Simulation summary

Q: What does PET-OMat-S (machine-learned potential) give for K6Na6BiSb3 (Cm)?
A: The formation enthalpy is -0.41 eV/atom.

Q: What does PBEsol give for As5 In6 P1 (R3)?
A: The formation enthalpy is -0.19 eV/atom.

Task: estimate the LAK result for B-Ta2O5 (remark: doubtful: it includes the strain energy of another functional's geometry).
Answer: formation enthalpy -3.22 eV/atom
As measured, Ta2O5 (phase not stated) has a formation enthalpy of -489 kcal/mol (298 K).

Q: What does PBEsol give for Al5 O36 Sc3 Y16 (P1)?
A: The formation enthalpy is -3.47 eV/atom.

Q: What does MACE-MPA-0 (machine-learned potential) give for Mg1 Ni2 P2 (I4/mmm)?
A: The formation enthalpy is -0.53 eV/atom.

Task: estimate the PET-MAD-S 1.6 (machine-learned potential) result for Br5 Cs2 I1 Ti1 (I4mm).
Answer: formation enthalpy -1.82 eV/atom

Task: estimate the PBEsol result for Pb8 S1 Se5 (C2/m).
Answer: formation enthalpy -0.35 eV/atom

Q: What does HSE06 give for Mo1 Ta4 (I4/m) (remark: doubtful: it includes the strain energy of another functional's geometry)?
A: The formation enthalpy is -0.12 eV/atom.

Task: estimate the PET-MAD-S 1.6 (machine-learned potential) result for Ag2 Au1 Pt1 (C2/m).
Answer: formation enthalpy -0.03 eV/atom

Q: What does SCAN give for Cu4 Ge1 (P4/nbm) (remark: doubtful: it includes the strain energy of another functional's geometry)?
A: The formation enthalpy is 0.12 eV/atom.

Task: estimate the PET-MAD-S 1.6 (machine-learned potential) result for AuAgSb (F-43m).
Answer: formation enthalpy 0.03 eV/atom

Q: What does PBEsol give for Mo1 N4 Nb2 Zr1 (P3m1)?
A: The formation enthalpy is -1.18 eV/atom.